| Crystal | Space group | Case | Functional | Remark | Result |
|---|---|---|---|---|---|
| WNbS4 | P2/m, No. 10 | - | PET-OMat-S (machine-learned potential) | doubtful: it includes the strain energy of another functional's geometry | alloy formation enthalpy from the R-3m parent compounds NbS2 and WS2 -1.515 meV/atom |
| Zn2Hg2CdS5 | R3m, No. 160 | - | DFT-PBEsol | without LO-TO splitting | highest Γ-point phonon frequency 332 1/cm |
| InRh4Se8 | I-4m2, No. 119 | Te_{Se} (4-fold site), substitution level 1/16 | hybrid DFT (HSE06) | doubtful: it includes the strain energy of another functional's geometry | ΔE_sub 0.16 eV |
| AuMg7 | Fm-3m, No. 225 | Au_{Mg}[0] (next to 2 Au and 10 Mg), periodic cell with 64 atoms | DFT (r2SCAN) | doubtful | average DOS within approximately ±0.4 eV of the Fermi level 0.449 states/eV per atom |
| ordered Hf0.5Zr0.375Ti0.125 | Pmn21, No. 31 | Y_{Zr} (site 1 of 2), substitution level 1/12 | DFT (r2SCAN) | - | ΔE_sub 0.47 eV |
| Si5C | P2/m, No. 10 | Si_{i}[0], 24-atom supercell, Si-rich conditions | TM | doubtful: it includes the strain energy of another functional's geometry | defect formation energy 0.95 eV |
| Al3Ag4 | R3, No. 146 | V_{Ag}[0] (site 2 of 2), 28-atom supercell, Ag-rich conditions | DFT-PBEsol | - | defect formation energy 0.77 eV |
| RbSbS2 | P-1, No. 2 | - | PET-OMat-S (machine-learned potential) | - | formation enthalpy -0.74 eV/atom |
| Y6CoCu5 | C2/m | Au substituting for Cu (site 2 of 3), 1 in 10 | BEEF-vdW | - | ΔE_sub -1.04 eV |
| MnNa2TeO6 | R3, No. 146 | N_{O} (3-fold site), substitution level 1/24 | DFT-PBEsol | - | total magnetic moment per cell 11 Bohr magnetons; max. atomic spin moment m_s 2.493 Bohr magnetons |
| Ni5SbGe2S8 | I-4m2, No. 119 | pair in the far arrangement | DFT (LDA) | - | average DOS within approximately ±0.4 eV of the Fermi level 0.679 states/eV per atom |
| RhSc4Mg3 | P4/mmm, No. 123 | - | PET-OMat-S (machine-learned potential) | - | formation enthalpy -0.27 eV/atom |
| LiCdI3 | C2/m | sheet, 2 layers | HSE06+D3 | - | calculated minimum direct band gap 3.794 eV |
| PbSr3O4 | Pm-3m, No. 221 | - | SCAN | - | formation enthalpy -2.57 eV/atom |
| GaCuPd6 | P4/mmm, No. 123 | V_{Pd}[0] (site 1 of 2), 32-atom supercell, elemental reference states | hybrid DFT (HSE06) | doubtful: it includes the strain energy of another functional's geometry | defect formation energy 1.12 eV |
| Zn2Co5Fe(100) surface | I4/mmm, No. 139 | film thickness 7.9 Å | PET-OMat-S (machine-learned potential) | - | surface energy per unit area 1.94 J/m² |